Simulation summary

transition-state theory on RPBE with r2SCAN+rVV10's prefactor gives one Ag adatom on a bare (010)-oriented NiSi surface (Pnma cell with its shortest axis along b) (remark: the same calculation in r2SCAN+rVV10 missed its lab check on barriers; the thin slab distorts; the surface is metastable, as it has a lower form) a surface-diffusion hop rate per path, lowest-barrier direction, 25 °C of 1e+10 s⁻¹ and a surface-diffusion hop rate per path, lowest-barrier direction, 100 °C of 2.9e+10 s⁻¹.

LDA gives layered hexagonal (held flat) Al0.67Sc0.33N with B on 8.33% of the cation sites (clamped to the wurtzite phase's (0001) plane at +1% biaxial strain, one quasi-random Al28Sc16B4N48 cell) (remark: not checked against measurements) an energy relative to the wurtzite film of 126.1 meV per formula unit.

B2GP-PLYP-D3(BJ)//ωB97X-D3(BJ) predicts that the unimolecular decomposition of SbOF3(g) to SbOF2(g) and F(g) (remark: not checked against measurements) has a dissociation energy at 0 K of 3.74 eV.

r²SCAN gives Mn-doped Σ3 (112)[1-10] symmetric tilt grain boundary of fcc Rh (substituting on the most open Rh site, one solute atom per 0.71 nm²) (remark: this method missed its lab check) a segregation energy ΔE_seg from a bulk Rh substitutional site (negative if bound) of 0.01 eV.

ωB97X-D3(BJ) gives the gas-phase oxidative addition Ir(hfac)(CO)2 + H2 → IrH2(hfac)(CO)2 (hfac: hexafluoroacetylacetonate) a Hirshfeld atomic charge on iridium in reactant 1 of 0.10 e, a d(H–H) of the reacting bond in the second reactant of 0.76 Å and a Mayer bond order (MBO) of the second reactant's reacting H–H bond of 1.00.

r2SCAN+rVV10 predicts that the band of the bend of OH bonded to Hf and three Mg (the lower in wavenumber of 2 such; one mode per cell) at the reacting site after the step O-H* + HfCl4 → O-HfCl3* + HCl on hydroxylated MgO(111), with 13.1 bridging OH per nm² (0.9 nm² cell) (remark: such values missed their lab check in r2SCAN+rVV10; the product may have lower forms) has a harmonic frequency of 860 cm^-1 and a harmonic frequency with H replaced by D of 627 cm^-1.

transition-state theory on HSE06-D3(BJ)//r2SCAN+rVV10 predicts that tetrakis(tert-butoxo)hafnium adsorbed on a-Al2O3 with a surface OH coverage of 7.2 per nm² (2.22 nm² cell) (remark: not checked against measurements; includes a surface proton's move; one patch of a glass that a learned potential made; the slab has a lower form) has an Arrhenius activation energy for molecular desorption (250 °C) of 2.03 eV, a base-10 logarithm of the rate constant for desorption of the intact molecule in s⁻¹ at 150 °C of 0.8, a base-10 logarithm of the rate constant for desorption of the intact molecule in s⁻¹ at 250 °C of 5.4, a base-10 logarithm of the rate constant for desorption of the intact molecule in s⁻¹ at 350 °C of 8.5 and a base-10 logarithm of the rate constant for desorption of the intact molecule in s⁻¹ at 450 °C of 10.8.

HSE06 predicts that interstitial Cu in alpha-quartz SiO2 (P3221) (charge +2, spin 1/2, about C1 symmetry, nucleus: O with 2 Si at 1.68 to 1.69 Å and 1 Cu at 1.89 Å, 1.89 Å from the atom with the most spin, mean of 2 alike) has an isotropic ¹⁷O hyperfine constant A_iso of -29.3 MHz, an electron–nuclear dipolar coupling constant T for ¹⁷O (A∥ = A_iso + 2T) of -10.8 MHz, a ¹⁷O quadrupolar coupling constant CQ of 5.41 MHz, a η of 0.48, a Voronoi spin population of the atom of 0.055 electrons and a s-projected spin magnetization within the atom's PAW sphere of 0.004 electrons.

r2SCAN with HSE06 band edges gives Gd_C in C (Fd-3m) (in the growth that favours it most, with chemical potentials relative to the elements of -1.3 eV for Gd and 0.12 eV for C) (remark: not converged with the cell's size; the guest's 4f shell is frozen; not checked against measurements) an E_f(q = +1, EF = E_VBM) of 17.56 eV, an E_f(q = 0, EF = E_VBM) of 18.97 eV, an E_f(q = -1, EF = E_VBM) of 21.45 eV and a formation energy with the Fermi level at midgap of 18.80 eV.

optB88-vdW on rev-vdW-DF2 geometries predicts that an ordered monolayer of the alkene C13H26 (Si-H* + R-CH=CH2 → Si-CH2CH2R*, R = undecyl) on Si(111) with a full monolayer of atomic H in atop positions (3.91 molecules per nm², 2 per cell) (remark: this kind of calculation missed its lab check; such changes were mostly too negative) has a ΔWF upon coating (vacuum-level offset, band bending not included) of -0.66 eV.

RPBE on r2SCAN geometries gives one impact of a neutral 25 eV H atom on single layer of MoS2 (incident along the normal, on a line that passes 1.44 Å from S at the top and 1.89 Å from S at the top, slab at 0 K, at the moment of the greatest force on the projectile) (remark: not checked against measurements; one trajectory, not a mean) a potential energy referenced to the undisturbed surface and a distant projectile of 0.78 eV.

HSE06 gives Os_Ga in InGaZnO4 (P2/m) (Ga and Zn ordered in rows, charge +2, spin 1/2, about Cs symmetry, nucleus: O with 1 Os at 1.82 Å, 1 Ga at 2.01 Å and 1 Zn at 2.15 Å, 1.82 Å from the atom with the most spin, mean of 2 alike) an isotropic ¹⁷O hyperfine constant A_iso of -9.87 MHz, an electron–nuclear dipolar coupling constant T for ¹⁷O (A∥ = A_iso + 2T) of -19.5 MHz, a ¹⁷O quadrupolar coupling constant CQ of 6.96 MHz, a η of 0.52, a Voronoi spin population of the atom of 0.104 electrons and a s-projected spin magnetization within the atom's PAW sphere of 0.002 electrons.

r2SCAN with half a core hole predicts that an O atom (of a hydroxyl; neighbours In at 2.12 Å (which has 6 O), In at 2.12 Å (5 O), In at 2.38 Å (6 O); H at 0.978 Å; 0.98 Å from the defect) at interstitial H (charge +1; as a hydroxyl; nearest metals In at 2.3 Å, In at 2.6 Å, Zn at 2.6 Å, In at 2.6 Å and In at 2.8 Å) in amorphous In-Ga-Zn oxide (In:Ga:Zn = 4:1:1) (1 eV broadening, energy scale calibrated to ZnO's measured peak) (remark: not checked against measurements; a learned potential made the glass) has a σ_peak (O K-edge absorption, 1st of 2 peaks) of 1.05 Mb and an absolute height of the 2nd of 2 peaks in the oxygen K-edge absorption spectrum of 1.26 Mb.

r2SCAN + spin-orbit coupling + Boltzmann transport with a constant mean free path gives IrIn3 (P4_2/mnm) (r2SCAN structure) (remark: the same calculation in r2SCAN missed its lab check; the mean Hall coefficient's sign depends on the scattering that is assumed) an ordinary Hall coefficient R0 at 295 K in a weak field parallel to a (negative for electron-like carriers) of 11.5 ×10⁻¹⁰ m³/C, an initial slope dρ_H/dB of the ordinary Hall resistivity at 295 K for B ∥ c (negative if electron-like) of -20.9 ×10⁻¹⁰ m³/C and a direction-averaged ordinary low-field Hall coefficient RH at 295 K (negative for electrons) of 0.705 ×10⁻¹⁰ m³/C.

HSE06 predicts that Y_Zn in ordered inverse spinel Zn2SnO4 (P4_122) (on the 4c site with 4 O neighbours at a mean 1.99 Å, with the pure elements as reservoirs) (remark: a hybrid suits this metal reservoir poorly; not checked against measurements) has a formation energy with the Fermi level at midgap of -5.48 eV, a most stable charge state with the Fermi level at midgap of 1 e and an E_f(q = +1, EF = E_VBM) of -7.14 eV.

PBEsol + spin-orbit coupling + Boltzmann transport predicts that CsCl-type OsAl(110) with 15.7 O atoms per nm², deposited at random and annealed (mean of 2 samples, 102 Å² surface cell) (remark: the same calculation in r2SCAN missed its lab check on pure metals; the bare face reconstructs in this cell) has a 1 - p (0 for a specular surface) of 0.685, an excess resistivity × film thickness per surface, thick-film limit, mean over current directions of 7.97 μΩ cm nm, a dρ/d(1/t) per surface in the thick-film limit, J ∥ [001] of 6.02 μΩ cm nm and a dρ/d(1/t) per surface in the thick-film limit, J ∥ [1-10] of 9.90 μΩ cm nm.

HISS gives the molecular O2 interstitial defect in amorphous InZnO (In/Zn = 1/1) (remark: a learned potential made the glass; not checked against measurements, and a related check on crystals missed) a standard deviation σ of the (0/-2) transition energy level over sites adjoining voids of 0.37 eV and a standard deviation σ of the (-1/-2) transition energy level over sites adjoining voids of 0.43 eV.

r²SCAN predicts that Rh on W's site in amorphous W2N (mean over sites) (remark: not checked against measurements; a learned potential made the glass) has a substitutional energy with respect to bulk rhodium and bulk tungsten of -0.43 eV.

ωB97M-V//ωB97X-D3(BJ) gives the gas-phase dissociation tBuOH⁺ → tBu⁺ + OH (parent molecule: tert-butanol) (remark: not checked against measurements) an energy of dissociation at 0 K of 1.05 eV.

rev-vdW-DF2 on r2SCAN+rVV10 geometries gives the reaction B-N + H2 → B-H + H-N of one molecule with one B-N bond in a-SiBCN containing 8 at.% H (Si28B24N54C8H10 cell) (at one 1.44 Å bond picked for a low product, with the attacked B bonded to 2 N and 1 C, and the leaving N to 1 H and 2 B at angles of 104° and 114° to the bond) (remark: barely checked against measurements; the glass is a bond-switching model; this glass's gap and easiest reactions may be those of defects; probably about 0.2 eV too low, to judge by coupled cluster on molecules; a higher saddle may lie on the way) an E(TS) − E(free molecule) − E(empty glass) of 1.48 eV and a ΔE‡ relative to the molecule's lowest minimum beside the bond of 1.42 eV.

HSE06 predicts that Ti_Hf in ordered Hf0.5Zr0.5O2 (Pc) (polar orthorhombic phase, Hf and Zr in alternate (001) planes, charge +2, spin 1, about C1 symmetry, nucleus: O with 1 Ti at 2.08 Å, 1 Hf at 2.14 Å, 1 O at 2.24 Å and 1 Zr at 2.34 Å, 2.59 Å from the atom with the most spin) (remark: a lower, rearranged state exists) has a PAW-sphere p spin population of the atom of 0.462 electrons.

ωB97X-D3(BJ) gives gaseous dmap (name: 1-dimethylamino-2-propoxyl radical) a ZPE of 4.612 eV.

r2SCAN on r2SCAN+rVV10 geometries gives the reaction Si-O + H2O → Si-OH + H-O of one molecule with one Si-O bond in La2Si2O7 in the amorphous state (at one 1.6 Å bond picked as typical, with the attacked Si bonded to 4 O, and the leaving O to 1 Si and 2 La at angles of 124° and 134° to the bond) (remark: barely checked against measurements; a learned potential made the glass; other bonds change too; probably about 0.2 eV too low, to judge by coupled cluster on molecules; the search is unsure in glasses with a metal; the highest of 3 saddles; a higher saddle may lie on the way) an E(TS) − E(free molecule) − E(empty glass) of 1.21 eV.

ωB97X-D3(BJ) predicts that an intermediate of the gas-phase ligand exchange BBr3 + AlCl3 → BBr2Cl + AlBrCl2 (singlet, with both the old and the new bonds) has a separation of the aluminum and bromine atoms between which the reaction forms a bond of 2.38 Å and a MBO(Al–Br) for the bond formed during the reaction of 0.76.

HSE06 on r2SCAN geometries predicts that an O atom (bonded to 3 In and 1 Ga; 2.76 Å from the defect) at an O vacancy holding one H (charge -1; as H on metal; the missing O was bonded to 3 In and 1 Zn; nearest metals In at 1.9 Å, In at 2.2 Å, In at 2.2 Å, In at 2.4 Å and Zn at 2.9 Å) in amorphous mixed oxide of indium, gallium and zinc in the atomic proportions 4:2:3 (remark: such values missed their lab check; a learned potential made the glass; it may ionize in a larger cell; metals trap two of the electrons, and in HSE06 such forms are almost never as stable as charge +1) has a ¹⁷O NMR quadrupolar coupling parameter C_Q of 2.15 MHz.

RPBE ΔSCF on r2SCAN+rVV10 geometries predicts that a C atom (bonded to H, C and N; one of 2 alike) of intact adsorbed 1,3-dimethylimidazol-2-ylidene on clean (100) surface of TiN (coverage 0.86 per nm²) (remark: its lab check passed, but had no case like this; the hole is probably overscreened in this small cell; a charge-transfer final state, so the main line may lie higher) has a C 1s core-level binding energy relative to EF (calibrated against one experimental peak) of 286.49 eV.

optB88-vdW//rev-vdW-DF2 predicts that the reaction MoH(Cp)* → Mo(Cp)* + H* on Mo(110) (remark: this method puts whole depositions too far uphill) has a ΔE_rxn (species adsorbed separately) of 0.07 eV.

CCSD(T)//ωB97X-D3(BJ) gives the gas-phase EI fragmentation GaFBr2 + e⁻ → [GaFBr]⁺ + Br + 2e⁻ (remark: not checked against measurements) an Eth (thermochemical, 0 K) of 11.95 eV.

transition-state theory on HSE06-D3(BJ)//r2SCAN+rVV10 predicts that the reaction O-H* + Mo(NtBu)2(NMe2)2 → O-Mo(NtBu)2(NMe2)* + HNMe2 (Mo(NtBu)2(NMe2)2 = bis(tert-butylimido)bis(dimethylamido)molybdenum) on hydroxylated monoclinic ZrO2(-111) facet bearing 4.5 bridging OH groups per square nanometer (1.33 nm² cell, gas at 10 Pa) (remark: r2SCAN+rVV10 missed its lab check on sticking probabilities; a lower path may exist; includes a rearrangement of the surface) has an Arrhenius activation energy referenced to the adsorbed state at 250 °C of 0.75 eV and a log10 of the rate constant from the adsorbed state in s⁻¹ at 250 °C of 5.9.

HSE06 at r2SCAN's lattice predicts that Si on Hf's site next to interstitial Cu in monoclinic HfO2 (P21/c) (charge +3, C1 symmetry, local vibrational mode: the only one, mainly a stretch of O-Si) (remark: its lab check passed, but had no case like this; may lie within the host's longitudinal optical band) has a harmonic vibrational frequency of 877 cm^-1.

RPBE//rev-vdW-DF2 gives W(CO)2(a) → W(CO)(a) + CO(a) on the tungsten (110) surface (remark: this method puts whole depositions too far uphill) a ΔE_rxn (species adsorbed separately) of 0.59 eV.

r²SCAN predicts that a-In-Ga-Zn-O (In:Ga:Zn = 1:4:1) containing an Cl_i defect (at a site where it rests at charge -1 as a chloride ion, with Cl bonded to Ga at 2.30 Å, In at 2.55 Å, Fermi level at the conduction band minimum, against ½Cl2) (remark: a learned potential made the glass; not checked against measurements; one site in one model; includes a lasting rearrangement of the glass) has a defect formation energy E^f[X^q] for q = -1 of -0.75 eV.